DFT results

With r2SCAN shifted to the HSE06 gap, we obtain for Ba3SeO6 [R-3] a lowest photon energy with direct absorption coefficient α_dir ≥ 1 μm⁻¹ of 5.21 eV, a theoretical absorption onset relative to the band gap of 0.54 eV, a lowest photon energy with direct absorption coefficient α_dir ≥ 10 μm⁻¹ of 5.89 eV, a direct absorption coefficient at 589 nm of 0.00 per μm and a η_max of an ideal 0.5 μm thick solar cell (direct transitions only) of 0.0 %.
Calculations on H2MnTe2 [C2/m, #12] with r2SCAN+rVV10 yield an average Bader charge of Mn of 0.86 e, an average Bader charge of H of -0.01 e and an average Bader charge of Te of -0.42 e.
Calculations on CsI4RbZn [P21/m, #11] with r2SCAN+rVV10 yield a cell volume per atom of 43.4 Å³/atom.
With r2SCAN, we obtain for Ga2Ni [Fm-3m, #225] a dip position in the reflection spectrum of 490 nm and a reflectance at the dip of 43 %.
With r2SCAN, we obtain for ZrCuAs2 [I4/mmm] a real part of the relative permittivity at 633 nm of 1.1 and an absorptive part ε2 of the complex permittivity for 633 nm light of 21.
Calculations on CsO9Pu3 [P-1, #2] with r2SCAN+U yield an average volume of cesium atoms by Bader partitioning of 36.4 Å^3, an average volume of plutonium atoms by Bader partitioning of 14.9 Å^3 and an average volume of oxygen atoms by Bader partitioning of 15.9 Å^3.
With r2SCAN, we obtain for Pd2InSn [Imma] a N(EF) of 0.28 per eV per atom.
Calculations on CoGe3Pt4Y2 [P-4m2, #115] with r2SCAN yield a net magnetization of 0.22 Bohr magnetons per atom.
With r2SCAN+rVV10, we obtain for C2H5N3NaO4PS [P-1] a main component Vzz of the EFG tensor at Na of -1.00 ×10²¹ V/m², an EFG asymmetry (Na) of 0.95, a magnitude of e²qQ/h at the Na site of 2.51 MHz, a highest ν_NQR(Na) of 1.43 MHz, a main component Vzz of the EFG tensor at P of -5.52 ×10²¹ V/m² and an EFG asymmetry (P) of 0.84.
With r2SCAN+rVV10, we obtain for C6H10FNO4 [P-1, #2] a me* at 13° from b of 3.4 m₀, an electron effective mass me* at 14° to [10−1] of 9.3 m₀ and an electron effective mass me* at 20° to [101] of 25 m₀.
With r2SCAN, we obtain for Ag3MgSr2 [Fmmm, #69] a plasma frequency of 4.85 eV, an RMS Fermi velocity of 6.94 ×10⁵ m/s, a ρλ of 15.5 ×10⁻¹⁶ Ω m², a smallest principal plasma frequency of 4.20 eV, a ħω_p (max) of 5.23 eV and a figure of merit ρλ along the optimal transport axis of 13.7 ×10⁻¹⁶ Ω m².
Calculations on BNi3Y [Imma, #74] with r2SCAN yield an Y 4d PDOS per atom integrated over occupied states of 2.1, a centre of gravity of the occupied Y 4d states with respect to the Fermi energy of -2.45 eV, a Ni 3d PDOS per atom integrated over occupied states of 8.8, a centre of gravity of the occupied Ni 3d states with respect to the Fermi energy of -2.14 eV, a B 2p PDOS per atom integrated over occupied states of 2.8 and a centre of gravity of the occupied B 2p states with respect to the Fermi energy of -4.20 eV.
Calculations on CrNi2Pt [I-4m2, #119] with r2SCAN yield a d ln μ/d ln V of the magnetic moment μ of 1.95 and an inverse volume compressibility of 205 GPa.
Calculations on LiUPuSe4 [Imma] with r2SCAN+rVV10 yield an E_f of -1.61 eV per atom.
Calculations on CeO6PtSr2 [P21/c, #14] with r2SCAN yield an E_hull of 0.0 meV per atom, a cohesive energy Ec of 5.64 eV per atom, a mass per unit volume of 7.13 g/cm³ and a ΔEf with SOC of -2.626 eV per atom.
Calculations on AuI3K4 [Cmmm, #65] with r2SCAN+rVV10 yield an average volume of potassium atoms by Bader partitioning of 22.7 Å^3, an average volume of gold atoms by Bader partitioning of 55.3 Å^3 and an average volume of iodine atoms by Bader partitioning of 61.4 Å^3.